## near-interface N_O in an a-HfO2/a-In3GaZn2O8 stack, d = 0.5 Å from interface 1 into a-HfO2, first shell 2 Hf / 1 In / 1 Zn
HISS results
remark: one site in one model; a metastable level in HSE06; includes a wider rearrangement of the stack; not converged with the cell's size; the same calculation in HSE06 missed its lab check
(+4/+3) charge transition level above the VBM of amorphous In3GaZn2O8: 2.98 eV
(+4/+2) charge transition level above the VBM of amorphous In3GaZn2O8: 2.15 eV
(+3/+2) charge transition level above the VBM of amorphous In3GaZn2O8: 1.31 eV
(+2/+1) charge transition level above the VBM of amorphous In3GaZn2O8: 1.75 eV

## S-decorated O vacancy near the interface of amorphous Al2O3 on amorphous In3GaZn2O8, at a depth of 0.4 Å in amorphous In3GaZn2O8 from interface 1
HSE06 results
remark: one site in one model; the glass itself may hold the carrier; the passivant doesn't stay bonded at the defect; includes a wider rearrangement of the stack; an unsure charge correction; its depth differs with its charge; this method missed its lab check
(+6/+4) charge transition level above the VBM of amorphous In3GaZn2O8: 1.94 eV
(+6/0) charge transition level above the VBM of amorphous In3GaZn2O8: 2.01 eV